Simulation summary

Q: What does r2SCAN meta-GGA give for Al<sub>3</sub>NiCo<sub>2</sub> (P4/mmm, tetragonal)?
A: The density of states N(E) averaged over approximately E<sub>F</sub> ± 0.2 eV is 0.559 states/eV per atom.

Task: estimate the HSE12 result for the neutral lanthanum vacancy (V<sub>La</sub>) (5-fold site) in La<sub>2</sub>Sb (P4/nmm, tetragonal) (24-atom supercell).
Answer: density of states N(E) averaged over approximately E<sub>F</sub> ± 0.4 eV 0.705 states/eV per atom

Q: What does MACE-MPA-0 (machine-learned potential) give for TlY<sub>2</sub>RbS<sub>4</sub> (P-6m2, hexagonal)?
A: The elastic modulus C<sub>44</sub> is 19.41 GPa, the Poisson's ratio (Voigt–Reuss–Hill average) is 0.262, the longitudinal acoustic velocity (polycrystalline average) is 3.993 km/s, the isotropic aggregate V<sub>S</sub> is 2.266 km/s and the Debye temperature (elastic) is 249.1 K.

Task: estimate the DFT (PBEsol) result for MnFePt2Ni8 (C2/m).
Answer: mean atomic volume 11.5 Å³ per atom

Q: What does r2SCAN meta-GGA give for LaZn2Ga (Pmma)?
A: The theoretical E<sub>g</sub> is 0.00 eV.

Task: estimate the r²SCAN+rVV10 result for In<sub>6</sub>ZnBa (P4/mmm, tetragonal).
Answer: density of states N(E) averaged over approximately E<sub>F</sub> ± 0.4 eV 0.280 states/eV per atom

Q: What does r2SCAN meta-GGA give for the (110) surface of Y2AuP2O (C2/m) (7.7 Å film)?
A: The theoretical direct band gap is 0.661 eV.

Q: What does vdW-DF-cx give for Heusler AlAu<sub>2</sub>Sc(110) surface (9.2 Å thick) (remark: doubtful: it includes the strain energy of another functional's geometry)?
A: The γ<sub>surf</sub> is 1.56 J/m².

Q: What does r²SCAN+D3(BJ) give for ZnSc<sub>2</sub>N(001) surface (Cmcm, orthorhombic) (4.4 Å thick)?
A: The WF is 3.02 eV.

Q: What does r2SCAN meta-GGA give for substitutional gallium on the zinc site (Ga<sub>Zn</sub>) (site 2 of 2) in ordered Mg<sub>0.125</sub>Zn<sub>0.875</sub>O (I-4m2, tetragonal) (1 out of 14)?
A: The reflectance (589 nm) is 3.758 %, the index of refraction at 589 nm is 1.480, the Im(ñ) at 589 nm is 0.031, the index of refraction at 193 nm is 1.944 and the Im(ñ) at 193 nm is 0.425.

Q: What does LDA (VWN) give for Ti<sub>2</sub>CF<sub>2</sub> MXene?
A: The density of states N(E) averaged over approximately E<sub>F</sub> ± 0.2 eV is 0.364 states/eV per atom.

Q: What does MVS give for Se substituting for Te (site 5 of 5) in La2Te5 (P21/m) (1 in 20)?
A: The density of states N(E) averaged over approximately E<sub>F</sub> ± 0.4 eV is 0.212 states/eV per atom.

Task: estimate the DFT (PBEsol) result for Al<sub>4</sub>CoRhRu<sub>2</sub>(11-20) surface (R3m, rhombohedral) (8.3 Å thick).
Answer: WF 4.81 eV

Task: estimate the r²SCAN+D3(BJ) result for Hf1 S6 Sn1 Ti1 (R3, rhombohedral).
Answer: unit-cell edge length a 6.198 Å and length of lattice vector c 17.60 Å

Q: What does r2SCAN meta-GGA give for Al<sub>2</sub>BP<sub>2</sub>As (I-4m2, tetragonal)?
A: The unit-cell edge length a is 3.654 Å, the length of lattice vector c is 16.24 Å, the theoretical density is 3.087 g/cm^3, the mean nearest-neighbour (NN) spacing is 2.236 Å and the closest atom–atom distance is 2.121 Å.

Task: estimate the optB88-vdW result for substitutional tungsten on the niobium site (W<sub>Nb</sub>) in Cu<sub>2</sub>NbZr<sub>3</sub> (P4/mmm, tetragonal) (1 out of 4) (remark: doubtful: it includes the strain energy of another functional's geometry).
Answer: ΔE<sub>sub</sub> -0.04 eV

Q: What does MVS give for BiAuPd<sub>4</sub>Mg<sub>2</sub>(11-20) surface (R-3m, rhombohedral) (11.3 Å thick)?
A: The theoretical E<sub>g</sub> is 0.00 eV.

Task: estimate the r²SCAN0 result for the neutral sulfur vacancy (V<sub>S</sub>) (site 6 of 10) in ordered W<sub>0.8</sub>Mo<sub>0.2</sub>S<sub>2</sub> (R3m, rhombohedral) (45-atom supercell).
Answer: theoretical HOMO-LUMO gap 1.304 eV

Task: estimate the HSE06 hybrid DFT result for ZnNbTi<sub>2</sub> (I4/mmm, tetragonal).
Answer: density of states N(E) averaged over approximately E<sub>F</sub> ± 0.2 eV 0.777 states/eV per atom and average electron speed at the Fermi level 3.579 10⁵ m/s

Task: estimate the DFT (PBEsol) result for substitutional germanium on the aluminum site (Ge<sub>Al</sub>) in AlZn<sub>2</sub>Au<sub>2</sub> (P2/c, monoclinic) (1 out of 6).
Answer: density of states N(E) averaged over approximately E<sub>F</sub> ± 0.4 eV 0.290 states/eV per atom

Task: estimate the MACE-MPA-0 (machine-learned potential) result for Y<sub>5</sub>SiSe<sub>4</sub> (I4/m, tetragonal).
Answer: E<sub>form</sub> -1.66 eV atom⁻¹

Task: estimate the r2SCAN meta-GGA result for BaGaAlSeS3 (Aem2).
Answer: isotropic aggregate V<sub>S</sub> 2.291 km/s and Debye temperature (elastic) 253.4 K

Task: estimate the r²SCAN+D3(BJ) result for a neutral Pt vacancy (next to 3 Se and 3 Te) in PtSeTe (P-3m1) (36-atom cell).
Answer: average outward relaxation of the first-neighbor shell around the defect 0.055 Å and maximum host-atom displacement 0.138 Å

Task: estimate the DFT (PBEsol) result for the (010) surface of Ti2WCo3Ge3 (Amm2) (15.7 Å film).
Answer: net spin moment 0.14 μB/atom